Computed values

Task: estimate the ωB97M-V/C-PCM//B3LYP-D4 with no outer waters result for the aqueous equilibrium [TiF3(H2O)3] + F⁻ ⇌ [TiF4(H2O)2]⁻ + H2O (remark: the same calculation in ωB97M-V/SMD missed its lab check).
Answer: log₁₀ K_bind (25 °C) 14.8

Q: What does PBEsol give for anatase TiO2 with 2 In for Ti and 1 O vacancy in 24 formula units (lowest arrangement found, stress-free, space group Pmm2) (remark: not checked against measurements)?
A: The lowest zone-centre optical mode frequency (71-atom cell, LO–TO splitting neglected) is 53 cm^-1 and the ω_max(Γ) (optical modes, 71-atom cell, no LO-TO splitting) is 922 cm^-1.